Calculated properties

r2SCAN run on Ca3Al2O6 in I4/mmm, (001) surface, ending in O over Ca finished: theoretical surface bandgap E_g = 3.21 eV
r2SCAN run on Li3NbO4 in I-43m, (110) surface, ending in Li2O2 over Li2Nb finished: theoretical surface bandgap E_g = 4.48 eV
r2SCAN run on SnCuF6(10-1) slab in P-1, terminated by half a layer of F over 2 F and CuSn finished: theoretical surface bandgap E_g = 0.56 eV
r2SCAN run on Ti2La2SiO9(010) slab in C2/m, terminated by Ti (out of TiO4) over 4 O (out of TiO4) and O finished: theoretical surface bandgap E_g = 2.51 eV
r²SCAN+rVV10 run on GaS2(10-1) slab in P-1, terminated by S over Ga finished: theoretical surface bandgap E_g = 1.40 eV
r²SCAN+rVV10 run on KNH2(111) slab in P21/m, terminated by H over N finished: theoretical surface bandgap E_g = 2.33 eV
r2SCAN run on SrP7(001) slab in P21/c, terminated by P over Sr finished: theoretical surface bandgap E_g = 0.70 eV
r²SCAN+U+rVV10 run on Mo2K3Br9(10-11) slab in P63/m, terminated by Br over K finished: theoretical surface bandgap E_g = 2.65 eV
r²SCAN+rVV10 run on SnCuLa3Se7(10-10) slab in P63, terminated by Se over Se and La finished: theoretical surface bandgap E_g = 1.58 eV
r²SCAN+rVV10 run on Sc7NiBr12(10-10) slab in R-3, terminated by Br over Br, Br, Sc, Br, Sc, Br, ScBr and NiSc finished: theoretical surface bandgap E_g = 0.28 eV
r²SCAN+rVV10 run on ScInTe3 in Cmc21, (010) surface, ending in Te over Te and In finished: theoretical surface bandgap E_g = 0.75 eV
r²SCAN+U run on PtMn2Ba3O9(10-11) slab in R-3m, terminated by half a layer of BaO over Ba finished: theoretical surface bandgap E_g = 1.05 eV
r²SCAN+rVV10 run on CsSmS2 in R-3m, (10-11) surface, ending in half a plane of Cs over S (remark: 4f levels left out) finished: theoretical surface bandgap E_g = 2.25 eV
r²SCAN+rVV10 run on PbS(100) slab in Pnma, terminated by S over Pb finished: theoretical surface bandgap E_g = 0.90 eV
r²SCAN+rVV10 run on Bi2Ca2Ba2O(100) slab in I4/mmm, terminated by Bi2Ca2Ba2O over Bi2Ca2Ba2O finished: theoretical surface bandgap E_g = 0.00 eV
r2SCAN run on Ca5Ge3O11(010) slab in P-1, terminated by 2 O (out of GeO2) over Ca, Ge (out of GeO2) and O finished: theoretical surface bandgap E_g = 3.79 eV
r²SCAN+rVV10 run on SnY2Te4(40-1) slab in C2/m, terminated by half a layer of Sn over Te finished: theoretical surface bandgap E_g = 0.62 eV
r2SCAN run on IrCa3O6(01-12) slab in R-3, terminated by CaO2 over Ca finished: theoretical surface bandgap E_g = 1.04 eV
r2SCAN run on Y2C3N6(11-20) slab in R-3c, terminated by CN4 over 2 C finished: theoretical surface bandgap E_g = 3.17 eV
r2SCAN run on double perovskite ReBa2NaO6(110) slab, terminated by 2 O over NaBa2ReO2 finished: theoretical surface bandgap E_g = 2.02 eV
r²SCAN+rVV10 run on CuZn(OH)3Cl in P21/m, (10-1) surface, ending in Zn over Cl finished: theoretical surface bandgap E_g = 1.57 eV
r2SCAN run on GaMg2CuS4(001) slab in I-42m, terminated by half a layer of Mg over 2 S finished: theoretical surface bandgap E_g = 1.69 eV
r2SCAN run on olivine Mn2GeS4(010) slab, terminated by half a layer of Mn over S finished: theoretical surface bandgap E_g = 0.69 eV
r²SCAN+rVV10 run on Sn2KBr5(102) slab in I4/mcm, terminated by Sn over Br finished: theoretical surface bandgap E_g = 2.50 eV